* Hf3Fe2Ni in P4/mmm, tetragonal: PBEsol (remark: without LO-TO splitting) highest phonon wavenumber at q = 0 (without LO–TO splitting) 225 1/cm
* Rb2LiAlF6 in P-3m1, trigonal: PBEsol (remark: without LO-TO splitting) highest phonon wavenumber at q = 0 (without LO–TO splitting) 686 1/cm
* GaAl4As4Sb in Imm2, orthorhombic: r2SCAN (remark: without LO-TO splitting) highest phonon wavenumber at q = 0 (without LO–TO splitting) 382 1/cm
* Lu3AuO6 in P-1, triclinic, at the lattice parameters of Lu3CuO6: SevenNet-l3i5 (machine-learned potential) (remark: without LO-TO splitting) highest phonon wavenumber at q = 0 (without LO–TO splitting) 668 1/cm
* orthorhombic perovskite LaGaO3, [001]–[010] shear strain: +4.5%: r2SCAN (remark: without LO-TO splitting) highest phonon wavenumber at q = 0 (without LO–TO splitting) 709 1/cm
* Zr3Pt in Pm-3n, cubic: EAM (force field) (remark: without LO-TO splitting) highest phonon wavenumber at q = 0 (without LO–TO splitting) 295 1/cm
* K2GeSnBi2 in P3m1, trigonal: r2SCAN (remark: without LO-TO splitting) highest phonon wavenumber at q = 0 (without LO–TO splitting) 184 1/cm
* WMo in Cmmm, orthorhombic: r2SCAN (remark: without LO-TO splitting) highest phonon wavenumber at q = 0 (without LO–TO splitting) 251 1/cm
* Al2RuPd in Fm-3m, cubic, at the lattice parameters of Hf2RuPd: optB88-vdW (remark: without LO-TO splitting) highest phonon wavenumber at q = 0 (without LO–TO splitting) 190 1/cm
* Rb3AuI2 in Immm, orthorhombic: SG4 (remark: without LO-TO splitting) highest phonon wavenumber at q = 0 (without LO–TO splitting) 78 1/cm
* HgCd4SSe4 in R3m, rhombohedral: PET-OMAD-S (machine-learned potential) (remark: without LO-TO splitting) highest phonon wavenumber at q = 0 (without LO–TO splitting) 271 1/cm
* FrRhF6 in R-3, rhombohedral: PBEsol (remark: without LO-TO splitting) highest phonon wavenumber at q = 0 (without LO–TO splitting) 631 1/cm
* K2PoI6 in I4/m: PBEsol (remark: without LO-TO splitting) highest phonon wavenumber at q = 0 (without LO–TO splitting) 141 1/cm
* Mn2PtGe in P4/mmm, tetragonal: HSE06 (remark: without LO-TO splitting) highest phonon wavenumber at q = 0 (without LO–TO splitting) 234 1/cm
* TlNO3 in R3m, rhombohedral: r2SCAN (remark: doubtful: it relaxed to a cell whose proportions differ from the given one's by over 8%; without LO-TO splitting) highest phonon wavenumber at q = 0 (without LO–TO splitting) 1354 1/cm
* TaAu in Cmcm: HSE12s (remark: without LO-TO splitting) highest phonon wavenumber at q = 0 (without LO–TO splitting) 179 1/cm
* ScLa2Y in P4/mmm, tetragonal: HSEsol (remark: without LO-TO splitting) highest phonon wavenumber at q = 0 (without LO–TO splitting) 163 1/cm
* W8Hg in I4/mmm, +2.4% uniaxial strain along [001]: r2SCAN (remark: without LO-TO splitting) highest phonon wavenumber at q = 0 (without LO–TO splitting) 213 1/cm
* LaMo2Si2C in P4/mmm, tetragonal, uniaxial strain ε = +1.6% along [110]: HSE06 (remark: without LO-TO splitting) highest phonon wavenumber at q = 0 (without LO–TO splitting) 520 1/cm
* Sc2CuSn in F-43m, cubic: r2SCAN (remark: without LO-TO splitting) highest phonon wavenumber at q = 0 (without LO–TO splitting) 201 1/cm
* VRu2 in Immm, orthorhombic, -1.6% (100) biaxial strain: PBEsol (remark: without LO-TO splitting) highest phonon wavenumber at q = 0 (without LO–TO splitting) 246 1/cm
* LiZr3 in P63/mmc: PET-OMAD-S (machine-learned potential) (remark: without LO-TO splitting) highest phonon wavenumber at q = 0 (without LO–TO splitting) 392 1/cm
* AgBiSF2 in Cmcm, orthorhombic: PBEsol (remark: without LO-TO splitting) highest phonon wavenumber at q = 0 (without LO–TO splitting) 390 1/cm
* Ag2GaAl2 in P2/m, monoclinic: PBEsol (remark: without LO-TO splitting) highest phonon wavenumber at q = 0 (without LO–TO splitting) 328 1/cm